Crystal, Symmetry, Theory, Remark, Highest zone-center phonon [cm-1]
WPt, P4/nmm, hybrid DFT (HSE06), without LO-TO splitting, 229